## filled skutterudite LaFe$_4$Sb$_{12}$, wavelength: 633, thickness: 10
r2SCAN, from the optical spectrum results
free-carrier plasma energy: 1.47 eV